Calculated properties

At the r2SCAN level, LuTi on amorphous HfO2 (remark: a learned potential made the glass) shows a work function of the separated electrode of 3.12 eV and an unrelaxed work of adhesion of 4.28 J/m². At the r2SCAN+rVV10 with HSE06 band edges level, a P-3m1 MgCl2(0001)/F-43m InAs(100) stack, coincidence cell 3 shows a band offset VBM(MgCl2) − VBM(InAs) of -4.35 eV and a band offset CBM(MgCl2) − CBM(InAs) of 2.36 eV. According to r2SCAN+rVV10, a film of P21/c NdPO4(011) on I41/amd SrCu2O2(101) has a work of separation of 1.00 J/m², a shortest nearest-neighbour distance across the interface of 2.12 Å and an interface dipole of 0.566 eV. According to r2SCAN, a (230) slab of orthorhombic In2CdGeN4 (Pmn21) has a surface energy σ of 1.50 J/m². According to r2SCAN, rhombohedral V2Hf2C3 (R-3m) has a computed electronic band gap of 0.00 eV. According to r2SCAN+rVV10, a film of Fm-3m NaBr(100) on Fd-3m C(110), coincidence cell 4 has a shortest nearest-neighbour distance across the interface of 3.26 Å. At the r2SCAN+rVV10 with HSE06 band edges level, an Im-3m Mo(100) contact on Fm-3m LiCl(100) (remark: this method failed a lab check: a barrier's change between two metals on one substrate) shows a Schottky barrier height for electrons of 2.72 eV and a Schottky barrier height for holes of 5.17 eV. According to HSE06 with spin–orbit coupling, GaSb/Al0.125Ga0.875As0.5625Sb0.4375 on In0.5625Ga0.4375As(001) has a band offset CBM(Al0.125Ga0.875As0.5625Sb0.4375) − CBM(GaSb) of -0.353 eV, a band offset VBM(GaSb) − VBM(Al0.125Ga0.875As0.5625Sb0.4375) of 0.524 eV, a computed band gap Eg of GaSb of 0.655 eV and a computed band gap Eg of Al0.125Ga0.875As0.5625Sb0.4375 of 0.826 eV.